Simulation summary

| crystal | symmetry | system | theory | remark | swap energy ΔE_swap for two nearby atoms [eV] |
|---|---|---|---|---|---|
| CuAu-ordered AlInAs2 | - | aluminum–indium anti-site defect pair, charge: 0 | r²SCAN+rVV10 | - | -0.06 |
| Ba2MgB6O12 | R-3 | Ba and Mg on each other's sites, charge: 0 | r2SCAN meta-GGA | - | 3.45 |
| MgFeF4 | C2/c | Fe and Mg on each other's sites, charge: 0 | r²SCAN+U | - | 0.08 |
| AlInMgSe4 | I-4 | aluminum–indium anti-site defect pair, charge: 0 | r²SCAN+rVV10 | - | 0.11 |
| HfSiSe | P4/nmm | hafnium–silicon anti-site defect pair, charge: 0 | r2SCAN meta-GGA | - | 4.95 |
| SnP3 | R-3m | phosphorus–tin anti-site defect pair, charge: 0 | r2SCAN meta-GGA | - | 0.84 |
| PbPd2Dy2 | P4/mbm | lead–palladium anti-site defect pair, charge: 0 | r2SCAN meta-GGA | - | 1.34 |
| NiV3 | Pm-3n | nickel–vanadium anti-site defect pair, charge: 0 | r2SCAN meta-GGA | - | 0.63 |
| D019 YAl3 | P63/mmc | Al and Y on each other's sites, charge: 0 | r2SCAN meta-GGA | - | 3.42 |
| A15 IrCr3 | - | chromium–iridium anti-site defect pair, charge: 0 | r2SCAN meta-GGA | - | 0.94 |
| Ti3HfBa4O12 | I4mm | hafnium–titanium anti-site defect pair, charge: 0 | r2SCAN meta-GGA | Another defect let the crystal relax to a form that is 4 meV per atom lower, so the crystal is unstable at 0 K, and these numbers are for the undistorted form | 0.06 |
| GaInF6 | R-3 | gallium–indium anti-site defect pair, charge: 0 | r2SCAN meta-GGA | - | 0.40 |
| Zn16Nb | Cmcm | niobium–zinc anti-site defect pair, charge: 0 | r2SCAN meta-GGA | - | 2.41 |
| Tm2Ni12P7 | P-6 | Ni and Tm on each other's sites, charge: 0 | r2SCAN meta-GGA | - | 2.77 |
| FeB-type NiY | - | nickel–yttrium anti-site defect pair, charge: 0 | r2SCAN meta-GGA | - | 4.22 |
| antiperovskite SnY3C | - | tin–yttrium anti-site defect pair, charge: 0 | r2SCAN meta-GGA | - | 6.02 |